Simulation summary

At the r²SCAN level, tetragonal BaMgInSn2 [I-4m2, tetragonal] shows a plasma frequency of 3.96 eV, a rms Fermi velocity of 7.08 ×10⁵ m/s, a resistivity times mean free path of 23.7 ×10⁻¹⁶ Ω m², a lowest plasma frequency of 2.96 eV, a highest plasma frequency of 5.43 eV and a resistivity times mean free path along best axis of 13.4 ×10⁻¹⁶ Ω m².

According to r²SCAN, In2Sn5 [Immm] has a plasma frequency of 7.43 eV, a rms Fermi velocity of 10.7 ×10⁵ m/s, a resistivity times mean free path of 10.3 ×10⁻¹⁶ Ω m², a lowest plasma frequency of 6.42 eV, a highest plasma frequency of 7.98 eV and a resistivity times mean free path along best axis of 8.81 ×10⁻¹⁶ Ω m².

According to r²SCAN, rhombohedral La2Ru2Zn15 [R-3m, rhombohedral] has a plasma frequency of 2.60 eV, a rms Fermi velocity of 3.97 ×10⁵ m/s, a resistivity times mean free path of 31.6 ×10⁻¹⁶ Ω m², a lowest plasma frequency of 2.23 eV, a highest plasma frequency of 3.23 eV and a resistivity times mean free path along best axis of 21.9 ×10⁻¹⁶ Ω m².

According to r²SCAN, Sc4CoGe8 [Pmm2] has a plasma frequency of 3.74 eV, a rms Fermi velocity of 4.74 ×10⁵ m/s, a resistivity times mean free path of 17.7 ×10⁻¹⁶ Ω m², a lowest plasma frequency of 2.18 eV, a highest plasma frequency of 4.57 eV and a resistivity times mean free path along best axis of 11.9 ×10⁻¹⁶ Ω m².

At the r²SCAN level, SrCa2Zn2Ga2 [R-3m] shows a plasma frequency of 2.92 eV, a rms Fermi velocity of 4.69 ×10⁵ m/s, a resistivity times mean free path of 29.3 ×10⁻¹⁶ Ω m², a lowest plasma frequency of 2.34 eV, a highest plasma frequency of 3.17 eV and a resistivity times mean free path along best axis of 24.8 ×10⁻¹⁶ Ω m².

At the r²SCAN level, Ni3CoS4 [P-43m] shows a plasma frequency of 2.90 eV, a rms Fermi velocity of 2.89 ×10⁵ m/s, a resistivity times mean free path of 18.3 ×10⁻¹⁶ Ω m² and a spin polarisation of current of 44 %.

At the r²SCAN level, orthorhombic MnFeSb [Pnma, orthorhombic] shows a plasma frequency of 2.55 eV, a rms Fermi velocity of 3.77 ×10⁵ m/s, a resistivity times mean free path of 31.0 ×10⁻¹⁶ Ω m², a lowest plasma frequency of 1.61 eV, a highest plasma frequency of 3.19 eV and a resistivity times mean free path along best axis of 20.5 ×10⁻¹⁶ Ω m².

According to r2SCAN+rVV10, cubic Sr4Bi3 [I-43d, cubic] has a plasma frequency of 1.76 eV, a rms Fermi velocity of 2.28 ×10⁵ m/s and a resistivity times mean free path of 40.8 ×10⁻¹⁶ Ω m².

At the r²SCAN level, orthorhombic LaSc2O4 [Cmcm, orthorhombic] shows a plasma frequency of 2.87 eV, a rms Fermi velocity of 4.68 ×10⁵ m/s, a resistivity times mean free path of 30.3 ×10⁻¹⁶ Ω m², a lowest plasma frequency of 1.58 eV, a highest plasma frequency of 4.29 eV and a resistivity times mean free path along best axis of 14.5 ×10⁻¹⁶ Ω m².

According to r²SCAN, tetragonal CaLa2Cu [P4mm, tetragonal] has a plasma frequency of 3.52 eV, a rms Fermi velocity of 3.76 ×10⁵ m/s, a resistivity times mean free path of 15.9 ×10⁻¹⁶ Ω m², a lowest plasma frequency of 2.92 eV, a highest plasma frequency of 3.78 eV and a resistivity times mean free path along best axis of 13.6 ×10⁻¹⁶ Ω m².

According to r²SCAN, orthorhombic Ir6ZnGa5 [Cmmm, orthorhombic] has a plasma frequency of 5.12 eV, a rms Fermi velocity of 10.1 ×10⁵ m/s, a resistivity times mean free path of 21.2 ×10⁻¹⁶ Ω m², a lowest plasma frequency of 5.12 eV, a highest plasma frequency of 5.14 eV and a resistivity times mean free path along best axis of 21.1 ×10⁻¹⁶ Ω m².

At the r2SCAN+rVV10 level, tetragonal ZnAuTe2 [I-42d, tetragonal] shows a plasma frequency of 3.54 eV, a rms Fermi velocity of 4.36 ×10⁵ m/s, a resistivity times mean free path of 20.0 ×10⁻¹⁶ Ω m², a lowest plasma frequency of 3.46 eV, a highest plasma frequency of 3.70 eV and a resistivity times mean free path along best axis of 19.8 ×10⁻¹⁶ Ω m².

At the r2SCAN+rVV10 level, tetragonal Ba2CaPt4Bi3 [P-4m2, tetragonal] shows a plasma frequency of 3.21 eV, a rms Fermi velocity of 4.83 ×10⁵ m/s, a resistivity times mean free path of 23.9 ×10⁻¹⁶ Ω m², a lowest plasma frequency of 1.97 eV, a highest plasma frequency of 3.67 eV and a resistivity times mean free path along best axis of 18.2 ×10⁻¹⁶ Ω m².

At the r²SCAN level, tetragonal Ba2Mn3Bi2O2 [I4/mmm, tetragonal] shows a plasma frequency of 0.59 eV, a rms Fermi velocity of 1.77 ×10⁵ m/s, a resistivity times mean free path of 300 ×10⁻¹⁶ Ω m², a lowest plasma frequency of 0.23 eV, a highest plasma frequency of 0.70 eV and a resistivity times mean free path along best axis of 218 ×10⁻¹⁶ Ω m².

At the r²SCAN level, orthorhombic Ni14ZnGa [Amm2, orthorhombic] shows a plasma frequency of 4.91 eV, a rms Fermi velocity of 3.13 ×10⁵ m/s, a resistivity times mean free path of 8.49 ×10⁻¹⁶ Ω m², a lowest plasma frequency of 4.59 eV, a highest plasma frequency of 5.27 eV and a resistivity times mean free path along best axis of 6.50 ×10⁻¹⁶ Ω m².

At the r²SCAN level, triclinic EuPd(IO3)4 [P1, triclinic] shows a plasma frequency of 0.33 eV, a rms Fermi velocity of 0.40 ×10⁵ m/s, a resistivity times mean free path of 231 ×10⁻¹⁶ Ω m², a lowest plasma frequency of 0.15 eV, a highest plasma frequency of 0.53 eV and a resistivity times mean free path along best axis of 106 ×10⁻¹⁶ Ω m².